Task: estimate the DFT (r2SCAN) result for Hf5Mn4Al in P4/mmm.
Answer: heat of formation -0.1 eV per atom

Q: What does DFT (r2SCAN) give for PdPt5 in P4/mmm, #123?
A: The heat of formation is 0.0 eV per atom.

Task: estimate the r2SCAN+U+rVV10 result for Rb3VCl7 in P4/mbm, #127.
Answer: heat of formation -1.8 eV per atom

Task: estimate the r2SCAN+rVV10 result for Na3AsSe3 in P213, #198.
Answer: heat of formation -0.9 eV per atom

Q: What does r2SCAN+U give for Sr4MnSnO8 in P4/mmm?
A: The heat of formation is -2.7 eV per atom.

Task: estimate the r2SCAN+rVV10 result for Cs2AuF in Pnma.
Answer: heat of formation -1.6 eV per atom

Q: What does r2SCAN+rVV10 give for Tl2HgPtBr6 in Fm-3m, #225?
A: The heat of formation is -0.6 eV per atom.

Q: What does DFT (r2SCAN) give for Zr3Pd2Si4 in C2/m, #12?
A: The heat of formation is -0.9 eV per atom.